{"formula": "Se2S", "sg": "P21, #4", "case": "(001) biaxial strain, ε = -3.6%", "xc": "HSE06+D3", "remark": "doubtful: two programs disagree under rev-vdW-DF2", "longest distance from Se to its first shell of neighbours [Å]": 2.353}
{"formula": "ordered SnSe0.75Te0.25", "sg": "Cmmm, #65", "case": "(010) biaxial strain, ε = +2.4%", "xc": "r2SCAN", "longest distance from Se to its first shell of neighbours [Å]": 3.127, "strain normal to the (010) plane [%]": -0.304}
{"formula": "ordered FeTe0.5Se0.5S", "sg": "Pm, #6", "case": "at a pressure of 8 GPa", "xc": "r2SCAN", "longest distance from Se to its first shell of neighbours [Å]": 2.530, "change in volume [%]": -5.695}
{"formula": "β-tin monoselenide", "case": "(001) biaxial strain, ε = +3%", "xc": "r²SCAN+rVV10", "longest distance from Se to its first shell of neighbours [Å]": 3.026, "strain normal to the (001) plane [%]": -1.652}
{"formula": "Cu3AsS2Se2", "sg": "Fmm2, #42", "case": "(100) biaxial strain, ε = +0.8%", "xc": "r2SCAN", "longest distance from Se to its first shell of neighbours [Å]": 2.429, "strain normal to the (100) plane [%]": -0.668}
{"formula": "ordered In0.75Ga0.25Se0.75S0.25", "sg": "Cm, #8", "case": "(100) biaxial strain, ε = +1%", "xc": "HSE06+D3", "longest distance from Se to its first shell of neighbours [Å]": 2.660, "strain normal to the (100) plane [%]": -0.693}
{"formula": "VW3Se8 (vanadium tungsten selenide)", "sg": "Pmm2, #25", "case": "(010) biaxial strain, ε = -1%", "xc": "r²SCAN+D3(BJ)", "longest distance from Se to its first shell of neighbours [Å]": 2.526, "strain normal to the (010) plane [%]": 0.417}
{"formula": "ordered GeSe0.25Te0.75", "sg": "Cm, #8", "case": "(001) biaxial strain, ε = -2.4%", "xc": "HSE06", "longest distance from Se to its first shell of neighbours [Å]": 2.700, "strain normal to the (001) plane [%]": 2.576}